{"compound": "rhombohedral ordered LiMg0.5Cd0.5Cl3", "space_group": "R3, #146", "method": "r²SCAN shifted to the HSE06 gap", "static refractive index n(0)": 1.76, "electronic contribution to the dielectric constant": 3.10, "refractive index n (λ = 589 nm)": 1.79, "long-wavelength birefringence": 0.004, "optical birefringence at 589 nm": 0.004, "Abbe coefficient": 43}
{"compound": "triclinic C14H18Cu2N2O14", "space_group": "P-1, #2", "method": "r²SCAN+rVV10 shifted to the HSE06 gap", "static refractive index n(0)": 1.68, "electronic contribution to the dielectric constant": 2.82, "refractive index n (λ = 589 nm)": 1.71, "long-wavelength birefringence": 0.141, "optical birefringence at 589 nm": 0.156, "Abbe coefficient": 33}
{"compound": "monoclinic LaP5O14", "space_group": "P2_1/c, #14", "method": "r²SCAN shifted to the HSE06 gap", "static refractive index n(0)": 1.59, "electronic contribution to the dielectric constant": 2.54, "refractive index n (λ = 589 nm)": 1.60, "long-wavelength birefringence": 0.021, "optical birefringence at 589 nm": 0.022, "Abbe coefficient": 81}
{"compound": "trigonal ordered W0.5Mo0.5Se2", "space_group": "P-3m1, #164", "method": "r²SCAN+rVV10 shifted to the HSE06 gap", "static refractive index n(0)": 3.53, "electronic contribution to the dielectric constant": 12.4, "refractive index n (λ = 589 nm)": 4.31, "long-wavelength birefringence": 0.711, "optical birefringence at 589 nm": 1.390, "threshold energy for direct absorption of 1 per micrometer [eV]": 1.85}
{"compound": "rhombohedral Mg2ZnMoO6", "space_group": "R3, #146", "method": "r²SCAN shifted to the HSE06 gap", "static refractive index n(0)": 2.10, "electronic contribution to the dielectric constant": 4.40, "refractive index n (λ = 589 nm)": 2.17, "long-wavelength birefringence": 0.160, "optical birefringence at 589 nm": 0.187, "Abbe coefficient": 19}
{"compound": "tetragonal ordered Rb0.5K0.5CaAs", "space_group": "P4mm, #99", "method": "r²SCAN+rVV10 shifted to the HSE06 gap", "static refractive index n(0)": 2.36, "electronic contribution to the dielectric constant": 5.58, "refractive index n (λ = 589 nm)": 2.69, "long-wavelength birefringence": 0.034, "optical birefringence at 589 nm": 0.037, "threshold energy for direct absorption of 1 per micrometer [eV]": 2.40}
{"compound": "tetragonal Ca2BiF", "space_group": "P4/nmm, #129", "method": "r²SCAN shifted to the HSE06 gap", "static refractive index n(0)": 2.70, "electronic contribution to the dielectric constant": 7.28, "refractive index n (λ = 589 nm)": 3.30, "long-wavelength birefringence": 0.107, "optical birefringence at 589 nm": 0.538, "threshold energy for direct absorption of 1 per micrometer [eV]": 2.06}
{"compound": "cubic YCo4Au3O12", "space_group": "Im-3, #204", "method": "r²SCAN+U shifted to the HSE06 gap", "static refractive index n(0)": 2.62, "electronic contribution to the dielectric constant": 6.87, "refractive index n (λ = 589 nm)": 2.78, "Abbe coefficient": 12, "threshold energy for direct absorption of 1 per micrometer [eV]": 2.92, "calculated energy difference ΔE (absorption onset minus band gap) [eV]": 0.12}
{"compound": "rhombohedral K4ScNp3S8", "space_group": "R-3m, #166", "method": "r²SCAN+rVV10 shifted to the HSE06 gap", "static refractive index n(0)": 2.48, "electronic contribution to the dielectric constant": 6.17, "refractive index n (λ = 589 nm)": 2.87, "long-wavelength birefringence": 0.502, "optical birefringence at 589 nm": 0.906, "threshold energy for direct absorption of 1 per micrometer [eV]": 1.28}
{"compound": "rhombohedral Na2BaV2O7", "space_group": "R32, #155", "method": "r²SCAN shifted to the HSE06 gap", "static refractive index n(0)": 1.71, "electronic contribution to the dielectric constant": 2.92, "refractive index n (λ = 589 nm)": 1.75, "long-wavelength birefringence": 0.056, "optical birefringence at 589 nm": 0.055, "Abbe coefficient": 26}
{"compound": "orthorhombic Li7OF5", "space_group": "Cmcm, #63", "method": "r²SCAN shifted to the HSE06 gap", "static refractive index n(0)": 1.44, "electronic contribution to the dielectric constant": 2.08, "refractive index n (λ = 589 nm)": 1.45, "long-wavelength birefringence": 0.025, "optical birefringence at 589 nm": 0.026, "Abbe coefficient": 85}
{"compound": "monoclinic CuNb2O6", "space_group": "C2/m, #12", "method": "r²SCAN shifted to the HSE06 gap", "static refractive index n(0)": 2.09, "electronic contribution to the dielectric constant": 4.35, "refractive index n (λ = 589 nm)": 2.13, "long-wavelength birefringence": 0.158, "optical birefringence at 589 nm": 0.168, "Abbe coefficient": 32}